Re<sub>3</sub>Ru<sub>5</sub> in P-6m2
functional: r2SCAN
density: 15.84 g/cm³
mean distance to the nearest neighbour: 2.657 Å
lattice constant a: 2.730 Å
lattice constant c: 17.28 Å
mean distance from the Re site to its 12 nearest neighbours: 2.703 Å

PtAg5 in Cmmm
functional: N12
formation energy: -0.01 eV per atom

MgPbHg<sub>2</sub>S<sub>4</sub> in I-42m
functional: r2SCAN
mean electron effective mass: 0.36 electron masses

SbS<sub>2</sub> in C2/m, +1% biaxial strain parallel to (001), zero out-of-plane strain
functional: PET-MAD-S 1.6+D3(BJ) (machine-learned potential)
remark: without LO-TO splitting
highest zone-center phonon frequency: 489 cm⁻¹

LiYSe<sub>2</sub> in P-3m1
functional: SCAN
remark: doubtful: it includes the strain energy of another functional's geometry
formation energy: -1.91 eV per atom

SO<sub>3</sub> in P2<sub>1</sub>/c, strained +4.5% in shear between [001] and [010]
functional: HSE06+D3(BJ)
computed smallest direct gap: 7.846 eV
energy relative to the unstrained cell: 0.584 meV/atom
shear stress: 0.310 GPa

CaPbO<sub>3</sub> in C2/m
functional: EV93
mean electron effective mass: 0.35 electron masses

Hf<sub>2</sub>MoIn in P4/mmm, at 6 GPa
functional: PBEsol
density of states within about 0.2 eV of the Fermi level: 0.548 states/eV per atom
mean Fermi velocity: 4.382 10⁵ m/s

ordered MnS<sub>0.75</sub>Te<sub>0.25</sub> in Cm, fixed Cd<sub>4</sub>S<sub>3</sub>Te cell
functional: vdW-DF-cx
net magnetic moment: 2.50 μB per atom

MgCuO2 in P4/mmm
functional: PBEsol
elastic constant C44: -7.17 GPa

Cs<sub>2</sub>LiAg<sub>3</sub>F<sub>6</sub> in C2, fixed Cs<sub>2</sub>Na<sub>3</sub>LiF<sub>6</sub> cell
functional: HSE06+BSE
binding energy of the lowest direct exciton: 1.159 eV

Rb2ThBr2I4 in C2/m, same cell size and shape as Cs2ThBr2I4
functional: DD-r²SCANH+SOC
computed band gap: 5.42 eV

Zr<sub>2</sub>AgIn in P4/mmm
functional: PBEsol
elastic constant C13: 96.82 GPa
elastic constant C33: 157.3 GPa
elastic constant C44: 76.69 GPa
Drude plasma energy (mean over directions): 4.361 eV
Drude plasma energy (in the basal plane): 4.766 eV
Drude plasma energy (along c): 3.409 eV

CuAl<sub>4</sub> in R-3m
functional: EAM (force field)
shear modulus (Hill average): 31.71 GPa
Young's modulus (Hill average): 84.74 GPa
elastic constant C11: 143.9 GPa
elastic constant C12: 72.01 GPa
elastic constant C13: 60.42 GPa
elastic constant C33: 111.8 GPa

PdTeO<sub>3</sub> in P2<sub>1</sub>/m, +1% (001) biaxial strain
functional: HSE06
computed smallest direct gap: 2.559 eV

Si<sub>4</sub>C<sub>3</sub>Ge in Pmm2, at 12 GPa
functional: HSE06
remark: without LO-TO splitting
highest zone-center phonon frequency: 891 cm⁻¹